Computed values

NbAcO4 [I4_1/a, No. 88] by DFT-r2SCAN → optical permittivity ε_opt 4.02, min. optical phonon freq. (Γ point) 80 1/cm, wavenumber of the highest vibrational mode at the Brillouin zone center with TO–LO splitting 821 1/cm
V19S36 [P1] by DFT-r2SCAN → mean atomic volume 18.2 Å3/atom
Ni7O8 (100) surface [Fm-3m, No. 225], on: anion by r²SCAN+U → E_ads(H) on an anion -1.70 eV
HgCa16Ba7Br48 [Cm, No. 8] by r²SCAN0 → crystallographic density Dx 3.54 g cm⁻³, E_hull (compound itself excluded from the hull) 37 meV per atom
Cu2B2O5 [P-1, No. 2] by DFT-HSE06 → calculated band gap Eg 3.79 eV
KHgF3 [Pnma] by DFT-r2SCAN → formation energy per atom -2.18 eV/atom
K12SiTe3F10 [Im-3m, No. 229] by DFT-HSE06 → mean atomic volume 23.5 Å3/atom
K23InC12N24 [Cm, No. 8] by B3LYP → formation energy per atom -0.50 eV/atom
Zn2Al2Se5 [P21] by DFT-r2SCAN → mean atomic volume 24.1 Å3/atom
MoW2Sc (11-22) surface [P3m1, No. 156] by DFT-r2SCAN → surface energy γ 2.65 J m⁻²
MoVAgTeO8 [P2/c, No. 13] by DFT-r2SCAN → net magnetic moment μ 0.00 Bohr magnetons per atom
PbSr7O8 [Fm-3m, No. 225] by the study of doping limits (r²SCAN+rVV10, against HSE06's band edges) → p-type doping limit above the VBM 0.38 eV, n-type Fermi-level limit below EC 1.65 eV
SnNi4Zr [F-43m, No. 216] by DFT-r2SCAN → maximum atomic magnetic moment μ_max 0.21 μ_B, μ0M 0.09 T, abs((N_↑ − N_↓)/(N_↑ + N_↓)) at EF 24 %, lowest energy among non-FM spin configurations, referenced to FM 5 meV per magnetic atom
MgRe2N4 [P63/mmc] by DFT-r2SCAN → mean atomic volume 11.4 Å3/atom
NaTa4Ni20Cu4Te4 [I4/mmm] by r²SCAN+rVV10 → crystallographic density Dx 9.67 g cm⁻³, E_hull (compound itself excluded from the hull) 15 meV per atom, atomisation energy per atom 5.07 eV/atom, density of states at the Fermi level 0.25 per eV per atom
SrBaGe3 [Cmcm, No. 63] by DFT-r2SCAN → mean atomic volume 28.7 Å3/atom
Cr2(TeO3)3 [P-3c1], neutral Te vacancy by DFT-r2SCAN → change in total supercell magnetisation on introducing a vacancy 4 μ_B
Mo3Ni2O12 [Pbcn, No. 60] by r²SCAN+U → bulk elastic modulus 40 GPa
Nd6O7Se2 [P2/m], (101) surface by DFT-r2SCAN → molecular CH4 adsorption energy (DFT, r2SCAN) -0.21 eV
TiAlRbO4 [P2_1/m, No. 11] by r²SCAN+rVV10 → formation energy per atom -3.09 eV/atom
RbNi12CuZn9Sb2 [P4/nmm] by DFT-r2SCAN → mean atomic volume 14.2 Å3/atom
TiAlTe3Cl [P-3m1, No. 164] by r²SCAN+D4 → calculated band gap Eg 0.00 eV
HfFeAs [Pnma], (210) surface by DFT-r2SCAN → work function Φ 3.95 eV
Ca3GeTe4 [R3m, No. 160] by r²SCAN+rVV10 → elastic shear modulus 23 GPa, tensile modulus 57 GPa